With GGA-PBEsol, we obtain for Ti2N2O [I4/mmm, tetragonal] (remark: without LO-TO splitting) a highest-frequency Γ mode without LO–TO splitting of 769 cm⁻¹.
With GGA-PBEsol, we obtain for L12 Fe3Ge (-1% uniaxial strain along [111]) (remark: without LO-TO splitting) a highest-frequency Γ mode without LO–TO splitting of 293 cm⁻¹.
With r²SCAN, we obtain for Ag2CdSiTe4 [I-42m, tetragonal] (remark: without LO-TO splitting) a highest-frequency Γ mode without LO–TO splitting of 346 cm⁻¹.
Calculations on Cs2GeCl4Br2 [I4/mmm, tetragonal] with r²SCAN (remark: without LO-TO splitting) yield a highest-frequency Γ mode without LO–TO splitting of 284 cm⁻¹.